Calculated properties

We ran r2SCAN+rVV10 on monoclinic C6H12Cl2MnN4O2 (P21/c) and found that its average Bader charge of Mn is 1.52 e, its average Bader charge of C is 0.62 e, its average Bader charge of O is -1.26 e, its average Bader charge of N is -1.34 e, its average Bader charge of H is 0.35 e and its average Bader charge of Cl is -0.76 e.